Computed values

Crystal  Space group  Functional  Lowest q = 0 optical phonon frequency ν$_{opt}$ (minus sign if imaginary) [cm^-1]
Nb5Cr  P4/mmm  MACE-MPA-0 (machine-learned potential)  46.80